Calculated properties

Q: What does r2SCAN give for Cu₄KAs₂ (space group No. 166)?
A: The C_abs/V of a small sphere in water (400–700 nm) is 14 μm²/μm³ and the C_abs/V of a small sphere in water (700–1350 nm) is 9.8 μm²/μm³.

Task: estimate the r2SCAN result for In₉Mg₂Ba₃ (space group No. 71).
Answer: C_abs/V of a small sphere in water (400–700 nm) 13 μm²/μm³ and C_abs/V of a small sphere in water (700–1350 nm) 4.2 μm²/μm³

Task: estimate the r2SCAN result for GaZn₂PdBa (space group No. 44).
Answer: C_abs/V of a small sphere in water (400–700 nm) 28 μm²/μm³ and C_abs/V of a small sphere in water (700–1350 nm) 4.5 μm²/μm³

Task: estimate the r2SCAN result for filled β-Mn-type Pt₂Mo₃N.
Answer: C_abs/V of a small sphere in water (400–700 nm) 8.3 μm²/μm³ and C_abs/V of a small sphere in water (700–1350 nm) 2.6 μm²/μm³

Q: What does r2SCAN give for LaNiRhSi2 (space group P4/nmm)?
A: The C_abs/V of a small sphere in water (400–700 nm) is 16 μm²/μm³ and the C_abs/V of a small sphere in water (700–1350 nm) is 6.7 μm²/μm³.

Task: estimate the r2SCAN+rVV10 result for Bi₄PdRhSr₂ (space group No. 38).
Answer: C_abs/V of a small sphere in water (400–700 nm) 21 μm²/μm³ and C_abs/V of a small sphere in water (700–1350 nm) 6.9 μm²/μm³

Task: estimate the r2SCAN result for InZr₂Sb₂ (space group No. 127).
Answer: C_abs/V of a small sphere in water (400–700 nm) 11 μm²/μm³ and C_abs/V of a small sphere in water (700–1350 nm) 4.6 μm²/μm³

Q: What does r2SCAN give for Ga₂ZnNi₂ (space group No. 127)?
A: The C_abs/V of a small sphere in water (400–700 nm) is 16 μm²/μm³ and the C_abs/V of a small sphere in water (700–1350 nm) is 5.1 μm²/μm³.

Q: What does r2SCAN give for Nb₅Ti₅Ge₆ (space group No. 38)?
A: The C_abs/V of a small sphere in water (400–700 nm) is 12 μm²/μm³ and the C_abs/V of a small sphere in water (700–1350 nm) is 4.7 μm²/μm³.

Task: estimate the r2SCAN result for NiFeMn₂ (space group No. 99).
Answer: C_abs/V of a small sphere in water (400–700 nm) 15 μm²/μm³ and C_abs/V of a small sphere in water (700–1350 nm) 3.8 μm²/μm³

Q: What does r2SCAN+rVV10 give for BiY₂ (space group No. 129)?
A: The C_abs/V of a small sphere in water (400–700 nm) is 13 μm²/μm³ and the C_abs/V of a small sphere in water (700–1350 nm) is 7.9 μm²/μm³.

Task: estimate the r2SCAN result for TiWN2 (space group P4/mmm).
Answer: C_abs/V of a small sphere in water (400–700 nm) 22 μm²/μm³ and C_abs/V of a small sphere in water (700–1350 nm) 1.0 μm²/μm³

Q: What does r2SCAN give for Ir₄Ca₂GeP₃ (space group No. 115)?
A: The C_abs/V of a small sphere in water (400–700 nm) is 20 μm²/μm³ and the C_abs/V of a small sphere in water (700–1350 nm) is 5.6 μm²/μm³.

Q: What does r2SCAN give for AuAg₃Sr₂ (space group No. 8)?
A: The C_abs/V of a small sphere in water (400–700 nm) is 31 μm²/μm³ and the C_abs/V of a small sphere in water (700–1350 nm) is 7.9 μm²/μm³.

Task: estimate the r2SCAN result for Pd8GeBi2 (space group C2/m).
Answer: C_abs/V of a small sphere in water (400–700 nm) 19 μm²/μm³ and C_abs/V of a small sphere in water (700–1350 nm) 4.6 μm²/μm³

Task: estimate the r2SCAN result for Ga₆Ir₅Ru (space group No. 71).
Answer: C_abs/V of a small sphere in water (400–700 nm) 14 μm²/μm³ and C_abs/V of a small sphere in water (700–1350 nm) 6.8 μm²/μm³